DFT results

amorphous In-Zn mixed oxide with a molar In-to-Zn ratio of 1:5, In atom (with a share of the trapped electrons; neighbours O at 2.10, 2.21 and 2.23 Å; nearest metal Zn at 2.60 Å; 4.26 Å from the defect) at interstitial H (charge -1; as a hydroxyl; nearest metals Zn at 2.3 Å, Zn at 2.3 Å, Zn at 2.6 Å, Zn at 2.7 Å and Zn at 2.9 Å) by LAK on r²SCAN geometries (remark: such values missed their lab check, which had only other elements; a learned potential made the glass; it may ionize in a larger cell; metals trap two of the electrons, and in HSE06 such forms are almost never as stable as charge +1) → C_Q(¹¹⁵In) -296 MHz, quadrupolar asymmetry parameter η_Q 0.33